DFT results

r2SCAN ΔSCF gives the C–C complex (C(N)–C(N)) in AlN (charge 0, atom: C with 4 Al at 1.93 to 2.00 Å, part of the defect) (remark: such values missed their lab check) an initial-state component of the C 1s XPS chemical shift, referenced to carbon substituting for nitrogen in the -1 charge state of 2.91 eV. r2SCAN ΔSCF on r2SCAN+rVV10 geometries gives a C atom (bonded to 3 H and C; C-C 1.51 Å; one of 3 alike) of intact adsorbed Hf(OEt)4 on clean Mo(110) (coverage 0.65 per nm²) (remark: not checked against measurements) an initial-state part of the C 1s shift (relative to C bonded to 3 H and C in gaseous Hf(OEt)4, after adding the adsorbate-free surface's work function) of 1.24 eV. r2SCAN ΔSCF on r2SCAN+rVV10 geometries gives a C atom (in CH3Al; bonded to 3 H and Al) of the adsorbed product of the step AlMe2* → AlMe* + Me* (earlier: AlMe3 monomer dissociates at its bond to Me) on clean Ta(110) (coverage 0.81 per nm²) (remark: not checked against measurements; the product may have lower forms) an initial-state part of the C 1s shift (relative to C bonded to 3 H and Al in gaseous AlMe3, after adding the adsorbate-free surface's work function) of 0.96 eV. r2SCAN ΔSCF on r2SCAN+rVV10 geometries predicts that a C atom (in C3H9Pt; bonded to 3 H and Pt) of reacted Pt(MeCp)Me3 (split into C3H9Pt (on Si and Ti) and C6H7 (on Ti)) on clean (001)-oriented C54 TiSi2 surface (coverage 0.64 per nm²) (remark: not checked against measurements; the thin slab distorts; the surface is metastable, as it has a lower form; other products may be lower) has an initial-state part of the C 1s shift (relative to C bonded to 3 H and Pt in gaseous Pt(MeCp)Me3, after adding the adsorbate-free surface's work function) of 0.19 eV.